DFT results

cubic ordered InAs0.25Sb0.75 (P-43m, No. 215); PET-OMat-S (machine-learned potential) (remark: without LO-TO splitting); ω_max(Γ): 180 cm-1
TiSiTe, ultrathin sheet, on the lattice of ZrSiTe; PET-MAD-S 1.6 (machine-learned potential); lowest zone-center optical phonon frequency (negative if imaginary): 63.91 cm-1